Q: What does DFT (LDA) give for a neutral gallium-on-aluminum antisite (next to 1 P and 3 Sb) in GaAl4P2Sb3 [Imm2] (30-atom cell, from the pure elements) (remark: doubtful: it includes the strain energy of another functional's geometry)?
A: The formation energy is 0.14 eV.

Task: estimate the DFT (r2SCAN) result for MgCdSTe [Pmc2_1].
Answer: volume 28.8 Å³ per atom

Q: What does rVV10+SOC give for Ti3Sn [Pm-3m]?
A: The density of states within about 0.4 eV of the Fermi level is 1.537 states/eV per atom.

Q: What does HSE06+D3(BJ) give for Mg substituting for Nb in 2H-NbSe2 [P63/mmc] (1 in 8)?
A: The density of states within about 0.4 eV of the Fermi level is 0.411 states/eV per atom.

Q: What does hybrid DFT (HSE06) give for a calcium dopant on a tin site in SnS2 [I4_1/amd] (1 in 8)?
A: The calculated widest gap near the Fermi level is 1.684 eV and the calculated gap between filled and empty levels is 0.000 eV.
Experimentally, undoped SnS2 (P-3m1) has a band gap of 2.17 eV.

Task: estimate the DFT (r2SCAN) result for a nickel dopant on an iridium site (8-fold site) in Hf4Ir3Cu [I4/mmm] (1 in 12).
Answer: lattice constant a 4.614 Å, lattice constant c 12.99 Å, mean distance from the doped site to its 8 nearest neighbours 2.781 Å and change in volume per atom -0.733 %

Task: estimate the HSE12s result for In2Au2Sn [P-3m1].
Answer: density of states within about 0.4 eV of the Fermi level 0.384 states/eV per atom

Task: estimate the hybrid DFT (HSE06) result for the (11-20) surface plane of Pb2CdSeTe2 [P3m1] (8.7 Å film).
Answer: ionization potential 5.21 eV